Relaxed structures from a DFT study of interstitial Ni at the P core of the perfect 60° dislocation in GaP (F-43m)

They can include metastable forms and reference structures, such as a clean host or a free molecule. Learned potentials proposed many of the starting structures, and made any amorphous part.

The defect in the dipole's cell (Ga288NiP288), relaxed in r2SCAN:
577
Lattice="18.2202 -18.9769 -0.8794 21.7806 18.9769 0.4988 0 0 15.4207" pbc="T T T"
P 23.857 -0.416 -0.227
P 22.126 -3.566 0.003
Ga 17.625 -2.766 -0.012
Ga 24.342 -2.76 0.005
P 20.07 -6.721 0.147
Ga 22.288 -5.935 0.127
P 15.475 -3.605 0.07
P 19.824 -16.208 0.203
Ga 15.498 -15.412 0.247
Ga 22.103 -15.407 0.213
P 22.29 -13.037 0.225
Ga 24.567 -12.278 0.239
Ga 17.864 -12.246 0.247
P 17.906 -9.885 0.248
P 24.619 -9.882 0.217
Ga 20.123 -9.088 0.205
Ga 26.879 -9.092 0.248
P 26.882 -6.662 0.189
Ga 15.64 -5.95 0.204
P 29.166 -3.301 0.174
P 15.648 -13.053 0.304
Ga 29.133 -5.768 0.252
P 10.722 -0.661 0.345
Ga 13.526 -9.108 0.36
P 13.47 -6.78 0.362
Ga 11.208 -2.932 0.42
P 11.329 -9.886 0.48
Ga 31.618 -2.637 0.468
Ga 9.106 -6.098 0.582
P 38.875 -0.418 0.639
P 6.888 -6.77 0.692
P 9.095 -3.804 0.692
P 32.242 -0.312 0.705
Ga 34.553 0.428 0.666
Ga 4.985 -2.743 0.838
P 35.057 2.762 0.805
Ga 33.12 6.779 0.922
P 5.533 -0.427 1.033
Ga 7.889 0.318 1.042
Ga 1.151 0.424 1.019
Ga 30.906 3.818 0.964
P 30.897 6.114 1.021
P 8.482 2.648 1.11
P 28.75 3.011 1.117
Ga 28.672 9.892 1.122
Ga 10.92 3.315 1.227
P 10.884 5.766 1.211
Ga 26.502 6.815 1.196
P 13.134 9.077 1.232
P 26.466 9.14 1.215
P 24.343 5.954 1.306
Ga 13.129 6.65 1.281
P 19.878 9.081 1.329
Ga 15.387 9.872 1.303
Ga 22.093 9.888 1.305
P 15.449 12.266 1.309
P 22.148 12.25 1.334
Ga 24.365 13.07 1.295
P 15.65 2.722 1.423
Ga 17.856 3.544 1.445
Ga 24.47 3.603 1.364
P 17.701 5.914 1.359
Ga 19.917 6.714 1.355
Ga 17.719 13.034 1.352
P 17.911 15.404 1.412
P 24.536 15.426 1.373
Ga 20.195 16.215 1.421
P 13.903 -0.523 1.52
P 22.324 2.753 1.452
Ga 16.043 0.367 1.606
P 20.535 -0.422 1.678
P 27.166 -0.34 1.698
Ga 22.703 0.405 1.661
P 18.765 -3.572 1.937
Ga 20.951 -2.77 1.901
P 25.578 -3.518 1.976
Ga 14.365 -2.817 1.99
Ga 27.83 -2.659 2.03
Ga 29.071 0.875 1.958
Ga 18.768 -15.4 2.137
P 21.241 -9.871 2.137
Ga 23.484 -9.09 2.134
P 16.748 -6.739 2.133
P 23.45 -6.708 2.071
Ga 18.939 -5.931 2.067
Ga 25.688 -5.904 2.093
P 16.525 -16.226 2.167
P 18.946 -13.037 2.17
Ga 14.597 -12.232 2.245
Ga 21.188 -12.241 2.151
P 27.999 -9.924 2.199
Ga 16.81 -9.09 2.18
P 30.266 -6.621 2.211
P 14.613 -9.893 2.274
Ga 12.379 -6.033 2.315
P 12.274 -3.719 2.317
Ga 10.227 -9.144 2.427
Ga 32.554 -5.888 2.351
P 32.71 -3.498 2.404
P 10.202 -6.838 2.481
Ga 35.056 -2.752 2.466
Ga 5.846 -5.959 2.643
P 35.562 -0.414 2.584
Ga 37.847 0.408 2.575
P 5.934 -3.622 2.742
Ga 8.146 -2.957 2.671
Ga 31.359 0.696 2.675
Ga 34.098 3.649 2.751
P 34.174 5.977 2.829
P 2.205 -0.396 2.929
P 31.897 2.968 2.861
P 8.768 -0.694 3.002
Ga 4.502 0.416 2.957
P 5.004 2.755 2.998
Ga 7.362 3.481 3.032
Ga 29.806 6.845 2.971
P 29.775 9.153 3.027
Ga 27.654 3.768 3.066
P 7.463 5.876 3.054
P 27.611 6.079 3.107
Ga 9.752 6.62 3.118
Ga 12.009 9.918 3.14
P 12.179 2.607 3.194
P 14.308 5.882 3.232
Ga 23.234 6.742 3.238
P 16.521 9.078 3.239
P 23.188 9.096 3.225
Ga 25.381 9.918 3.158
P 25.415 12.258 3.207
Ga 12.627 0.237 3.313
P 25.578 2.805 3.296
Ga 14.417 3.491 3.299
P 21.045 5.924 3.287
Ga 16.546 6.694 3.273
Ga 18.761 9.868 3.257
P 18.824 12.24 3.275
Ga 21.065 13.044 3.271
P 21.259 15.408 3.336
Ga 23.508 16.242 3.316
P 19.018 2.748 3.393
Ga 21.2 3.563 3.366
P 17.214 -0.429 3.577
P 23.859 -0.417 3.628
Ga 19.384 0.394 3.572
Ga 25.987 0.48 3.58
Ga 17.631 -2.769 3.847
P 15.484 -3.61 3.933
P 22.126 -3.566 3.859
Ga 24.343 -2.761 3.861
P 19.846 -16.207 4.048
Ga 22.137 -15.41 4.049
P 20.069 -6.72 4.004
P 26.882 -6.655 4.046
Ga 22.288 -5.934 3.983
P 29.166 -3.298 4.03
Ga 15.492 -15.408 4.105
P 22.296 -13.037 4.076
Ga 24.571 -12.277 4.094
Ga 17.862 -12.243 4.104
P 17.904 -9.883 4.105
P 24.622 -9.881 4.072
Ga 20.122 -9.086 4.063
Ga 26.878 -9.08 4.109
Ga 15.642 -5.955 4.063
Ga 29.134 -5.764 4.109
P 10.667 -0.654 4.127
P 15.645 -13.049 4.163
Ga 13.528 -9.117 4.22
P 13.475 -6.791 4.226
P 11.33 -9.889 4.331
Ga 11.189 -2.923 4.253
Ga 31.617 -2.635 4.324
Ga 9.109 -6.127 4.439
P 6.886 -6.779 4.546
P 38.885 -0.417 4.489
Ga 34.55 0.43 4.522
P 9.098 -3.84 4.554
P 32.24 -0.311 4.561
Ga 4.98 -2.745 4.694
P 35.053 2.764 4.662
Ga 30.906 3.817 4.82
Ga 33.12 6.776 4.776
P 5.517 -0.427 4.889
Ga 7.866 0.307 4.897
Ga 1.166 0.425 4.86
P 30.896 6.112 4.876
P 8.488 2.636 4.964
P 28.749 3.009 4.972
Ga 28.669 9.885 4.977
Ga 10.918 3.316 5.081
P 10.883 5.771 5.067
Ga 13.129 6.653 5.137
Ga 26.501 6.812 5.051
P 13.135 9.08 5.088
P 26.464 9.136 5.07
Ga 24.472 3.602 5.218
P 17.7 5.914 5.214
P 24.342 5.952 5.161
Ga 19.917 6.713 5.21
P 19.876 9.08 5.185
Ga 15.39 9.874 5.158
Ga 22.092 9.887 5.16
P 22.146 12.249 5.19
P 15.451 12.268 5.164
Ga 17.721 13.035 5.206
Ga 24.362 13.069 5.15
P 24.532 15.425 5.228
P 15.634 2.725 5.264
P 22.327 2.751 5.306
Ga 17.847 3.542 5.293
P 17.914 15.405 5.266
Ga 20.2 16.216 5.272
P 13.872 -0.514 5.351
P 20.542 -0.424 5.535
Ga 16.021 0.368 5.45
Ga 22.707 0.404 5.517
P 27.165 -0.341 5.554
P 18.767 -3.573 5.796
P 25.579 -3.518 5.833
Ga 14.354 -2.81 5.836
Ga 20.954 -2.771 5.759
Ga 29.071 0.874 5.817
P 23.45 -6.709 5.927
Ga 18.939 -5.932 5.925
Ga 27.831 -2.66 5.886
P 16.532 -16.227 6.016
Ga 18.778 -15.402 5.981
P 18.949 -13.038 6.022
Ga 21.191 -12.244 6.003
P 21.243 -9.873 5.991
Ga 16.809 -9.09 6.038
Ga 23.485 -9.091 5.99
P 16.748 -6.74 5.992
Ga 25.689 -5.904 5.952
Ga 14.595 -12.229 6.106
P 14.611 -9.889 6.139
P 27.999 -9.923 6.055
P 30.267 -6.621 6.067
Ga 12.376 -6.025 6.167
Ga 32.555 -5.888 6.206
P 12.262 -3.707 6.158
Ga 10.231 -9.157 6.283
P 10.207 -6.855 6.337
P 32.711 -3.498 6.258
Ga 35.057 -2.751 6.319
P 35.563 -0.414 6.436
Ga 37.849 0.407 6.422
Ga 5.844 -5.966 6.497
Ga 8.144 -2.972 6.519
Ga 31.359 0.696 6.533
P 5.931 -3.628 6.596
Ga 34.096 3.652 6.609
P 31.896 2.969 6.719
P 34.172 5.98 6.687
P 8.766 -0.707 6.838
P 2.193 -0.397 6.783
Ga 4.484 0.417 6.806
Ga 29.805 6.841 6.827
P 5.006 2.753 6.853
Ga 7.364 3.479 6.885
Ga 27.653 3.767 6.922
P 7.465 5.874 6.908
P 29.776 9.149 6.882
P 12.184 2.609 7.04
P 27.611 6.077 6.962
Ga 9.753 6.621 6.976
Ga 12.01 9.918 6.997
Ga 25.38 9.915 7.013
P 14.309 5.884 7.087
P 21.044 5.923 7.142
Ga 16.547 6.694 7.129
Ga 23.233 6.74 7.092
P 16.521 9.078 7.094
P 23.187 9.094 7.08
Ga 18.76 9.868 7.113
P 18.823 12.239 7.13
P 25.413 12.255 7.061
Ga 21.063 13.043 7.126
Ga 12.623 0.239 7.163
P 19.019 2.748 7.24
P 25.578 2.805 7.153
Ga 14.421 3.493 7.151
Ga 21.201 3.562 7.217
P 21.255 15.407 7.19
Ga 23.502 16.241 7.169
P 17.208 -0.427 7.42
Ga 19.381 0.394 7.421
Ga 25.988 0.479 7.437
P 23.859 -0.417 7.485
P 22.128 -3.567 7.715
Ga 17.624 -2.767 7.7
Ga 24.343 -2.761 7.718
Ga 22.289 -5.935 7.839
P 15.473 -3.605 7.784
P 19.84 -16.208 7.9
Ga 22.129 -15.41 7.899
P 22.296 -13.039 7.929
P 24.622 -9.885 7.927
Ga 20.123 -9.088 7.917
P 20.071 -6.722 7.859
P 26.883 -6.662 7.904
Ga 15.637 -5.95 7.918
P 29.167 -3.3 7.886
Ga 15.498 -15.413 7.957
P 15.648 -13.053 8.016
Ga 24.572 -12.282 7.952
Ga 17.864 -12.246 7.957
P 17.906 -9.886 7.96
Ga 26.881 -9.092 7.971
Ga 29.133 -5.768 7.967
P 10.658 -0.653 7.972
Ga 13.522 -9.098 8.081
P 13.463 -6.766 8.092
Ga 11.189 -2.918 8.104
P 11.328 -9.885 8.195
Ga 31.619 -2.637 8.18
Ga 9.111 -6.142 8.288
P 38.875 -0.418 8.341
P 6.885 -6.783 8.399
P 9.106 -3.858 8.393
P 32.243 -0.312 8.416
Ga 34.554 0.428 8.376
Ga 4.972 -2.751 8.544
P 35.057 2.763 8.515
Ga 33.12 6.779 8.636
P 5.498 -0.429 8.736
Ga 7.839 0.309 8.712
Ga 1.149 0.426 8.709
Ga 30.906 3.819 8.677
P 30.896 6.115 8.733
P 8.5 2.625 8.809
P 28.749 3.011 8.83
Ga 28.669 9.882 8.832
Ga 10.935 3.321 8.93
P 10.885 5.77 8.923
Ga 26.5 6.81 8.907
P 13.134 9.079 8.944
P 26.463 9.134 8.925
P 24.341 5.951 9.016
Ga 13.132 6.652 8.993
P 19.876 9.081 9.04
Ga 15.388 9.873 9.014
Ga 22.091 9.886 9.016
P 22.144 12.248 9.045
P 15.449 12.267 9.019
Ga 24.36 13.066 9.005
P 15.655 2.729 9.109
Ga 17.861 3.545 9.142
Ga 24.469 3.601 9.074
P 17.702 5.915 9.069
Ga 19.917 6.714 9.065
Ga 17.719 13.034 9.061
P 17.911 15.404 9.121
P 24.526 15.422 9.082
Ga 20.195 16.214 9.127
P 13.886 -0.516 9.188
P 22.323 2.752 9.161
Ga 16.032 0.373 9.299
P 20.535 -0.423 9.389
P 27.167 -0.34 9.41
Ga 22.703 0.404 9.372
P 18.764 -3.572 9.648
Ga 20.951 -2.77 9.612
P 25.579 -3.518 9.688
Ga 14.351 -2.807 9.692
Ga 27.831 -2.659 9.742
Ga 29.072 0.876 9.671
Ga 18.777 -15.404 9.836
P 21.243 -9.875 9.846
Ga 23.485 -9.094 9.845
P 16.748 -6.738 9.845
P 23.451 -6.711 9.782
Ga 18.939 -5.932 9.778
Ga 25.689 -5.904 9.807
P 16.531 -16.229 9.871
P 18.949 -13.041 9.877
Ga 21.191 -12.246 9.858
P 28.001 -9.947 9.916
Ga 16.81 -9.09 9.892
P 30.265 -6.628 9.924
Ga 14.596 -12.231 9.957
P 14.613 -9.891 9.987
Ga 12.362 -5.984 10.037
P 12.238 -3.652 10.044
Ga 10.23 -9.143 10.145
Ga 32.552 -5.892 10.063
P 32.71 -3.501 10.114
P 10.202 -6.836 10.203
Ga 35.056 -2.753 10.175
Ga 5.843 -5.97 10.35
Ga 8.145 -3 10.347
P 35.564 -0.416 10.292
Ga 37.85 0.406 10.282
P 5.926 -3.634 10.445
Ga 31.36 0.696 10.387
Ga 34.099 3.65 10.463
P 34.174 5.978 10.542
P 8.705 -0.727 10.637
P 2.17 -0.398 10.633
Ga 4.444 0.425 10.638
P 31.898 2.968 10.573
P 4.995 2.752 10.702
Ga 7.364 3.462 10.72
Ga 29.806 6.847 10.684
P 29.777 9.156 10.74
Ga 27.653 3.77 10.778
P 7.462 5.861 10.763
P 27.612 6.08 10.818
P 12.25 2.628 10.86
P 14.315 5.89 10.943
Ga 9.76 6.581 10.854
Ga 23.233 6.74 10.948
P 16.522 9.08 10.95
P 23.187 9.093 10.936
Ga 12.006 9.907 10.856
Ga 25.38 9.913 10.868
P 25.411 12.253 10.916
Ga 12.663 0.278 10.986
P 25.577 2.806 11.008
Ga 14.46 3.508 10.995
P 21.044 5.923 10.997
Ga 16.549 6.7 10.985
Ga 18.76 9.869 10.968
P 18.822 12.239 10.986
Ga 21.062 13.042 10.982
P 21.251 15.406 11.046
Ga 23.497 16.237 11.023
P 19.014 2.749 11.099
Ga 21.198 3.562 11.075
P 17.202 -0.426 11.278
P 23.858 -0.416 11.339
Ga 19.376 0.395 11.277
Ga 25.987 0.481 11.292
P 15.475 -3.603 11.637
P 22.126 -3.566 11.569
Ga 17.625 -2.766 11.553
Ga 24.342 -2.76 11.572
P 20.07 -6.722 11.713
Ga 22.288 -5.935 11.693
P 29.166 -3.301 11.741
P 19.838 -16.209 11.757
Ga 15.498 -15.413 11.812
Ga 22.125 -15.413 11.756
P 22.293 -13.042 11.785
Ga 24.569 -12.288 11.804
Ga 17.865 -12.247 11.812
P 17.906 -9.886 11.813
P 24.622 -9.889 11.781
Ga 20.123 -9.088 11.771
Ga 26.88 -9.092 11.82
P 26.882 -6.663 11.757
Ga 15.639 -5.949 11.772
Ga 29.133 -5.768 11.82
P 10.628 -0.524 11.765
P 15.648 -13.053 11.87
Ga 13.525 -9.105 11.927
P 13.468 -6.775 11.932
P 11.329 -9.885 12.049
Ga 11.162 -2.834 12.005
Ga 31.618 -2.637 12.035
Ga 9.112 -6.103 12.156
P 38.878 -0.42 12.201
Ga 34.554 0.428 12.232
P 6.891 -6.766 12.257
P 9.094 -3.808 12.267
P 32.243 -0.312 12.271
Ga 4.955 -2.792 12.403
Ga 7.592 0.255 12.438
P 35.057 2.762 12.371
Ga 30.906 3.818 12.531
Ga 33.121 6.779 12.49
P 5.376 -0.46 12.599
Ga 1.155 0.425 12.576
P 30.897 6.114 12.588
P 8.317 2.568 12.706
P 28.75 3.011 12.684
Ga 28.673 9.895 12.689
Ga 10.962 3.1 12.789
P 10.871 5.653 12.783
Ga 13.099 6.61 12.849
Ga 26.502 6.816 12.762
P 13.125 9.052 12.799
P 26.467 9.141 12.781
Ga 24.47 3.604 12.93
P 17.701 5.914 12.925
P 24.343 5.955 12.872
Ga 19.917 6.712 12.921
P 19.875 9.079 12.896
Ga 15.379 9.861 12.869
Ga 22.09 9.884 12.872
P 22.141 12.244 12.901
P 15.445 12.259 12.875
Ga 17.716 13.03 12.917
Ga 24.355 13.057 12.861
P 24.511 15.411 12.939
P 15.641 2.729 12.978
P 22.323 2.753 13.017
Ga 17.851 3.542 13.005
P 17.91 15.401 12.977
Ga 20.195 16.213 12.985
P 13.86 -0.506 13.057
P 20.536 -0.422 13.243
Ga 16.016 0.37 13.156
Ga 22.703 0.406 13.226
Ni 9.725 0.944 13.174
P 27.166 -0.34 13.264
P 18.764 -3.571 13.502
P 25.578 -3.518 13.542
Ga 14.354 -2.802 13.544
Ga 20.951 -2.77 13.467
Ga 29.072 0.875 13.527
P 23.45 -6.711 13.636
Ga 18.939 -5.931 13.632
Ga 27.83 -2.659 13.596
P 16.531 -16.229 13.727
Ga 18.776 -15.403 13.695
P 18.948 -13.04 13.733
Ga 21.19 -12.246 13.715
P 21.243 -9.875 13.701
Ga 16.811 -9.091 13.745
Ga 23.485 -9.094 13.697
P 16.749 -6.739 13.698
Ga 25.688 -5.905 13.659
Ga 14.597 -12.232 13.811
P 14.613 -9.891 13.839
P 27.998 -9.948 13.76
P 30.264 -6.629 13.776
Ga 12.37 -6.01 13.872
Ga 32.552 -5.892 13.916
P 12.256 -3.686 13.871
Ga 10.229 -9.142 13.997
P 32.709 -3.501 13.969
Ga 35.056 -2.754 14.031
P 10.202 -6.836 14.055
P 35.564 -0.416 14.148
Ga 37.85 0.406 14.138
Ga 5.859 -5.941 14.21
Ga 8.174 -2.875 14.224
Ga 31.36 0.696 14.241
P 5.962 -3.598 14.307
Ga 34.099 3.65 14.317
P 31.898 2.968 14.428
P 34.174 5.978 14.396
P 2.177 -0.398 14.504
Ga 29.806 6.846 14.538
P 8.865 -0.597 14.563
Ga 4.455 0.425 14.566
P 4.949 2.754 14.585
Ga 7.287 3.466 14.625
Ga 27.653 3.77 14.632
P 7.451 5.863 14.622
P 29.776 9.155 14.594
P 27.612 6.08 14.673
Ga 9.753 6.58 14.668
Ga 12.004 9.906 14.702
Ga 25.386 9.925 14.724
P 12.232 2.582 14.802
P 14.31 5.879 14.798
Ga 16.545 6.694 14.839
Ga 23.235 6.744 14.803
P 16.52 9.077 14.805
P 23.192 9.099 14.791
Ga 18.759 9.867 14.823
P 18.821 12.238 14.841
P 25.425 12.268 14.772
Ga 21.061 13.042 14.838
Ga 12.667 0.228 14.922
P 25.577 2.806 14.862
Ga 14.445 3.492 14.882
Ga 21.198 3.563 14.931
P 21.046 5.925 14.853
P 21.252 15.406 14.904
Ga 23.498 16.237 14.887
P 19.014 2.75 14.957
P 17.203 -0.426 15.132
Ga 19.376 0.395 15.131
Ga 25.986 0.48 15.146
